DFT results

formula  space group  theory  remark  top optical phonon [cm-1]
B₂NP  C2/m, #12  PBE+D3(BJ)  without LO-TO splitting  1246
InGaN2  P3m1  PBEsol  without LO-TO splitting  647